Computed values

[ωB97M-V//ωB97X-D3(BJ)] gaseous La(NH2)2, name: diamidolanthanum: energy change of the cation on relaxation from the neutral geometry = -0.16 eV, ΔE_relax (anion, neutral geometry → anion geometry) = 0.02 eV
[LDA on r2SCAN+rVV10 geometries] slab model of the monoclinic Hf0.5Zr0.5O2 (-111) surface (P21/c, free-standing, 5 cation layers), cations ordered in alternating Hf and Zr planes, 4 HF per surface, in-plane cell area 44 Å² (remark: not checked against measurements; sensitive to the arrangement of H): magnitude of the vacuum-level offset between the two faces = 0.11 eV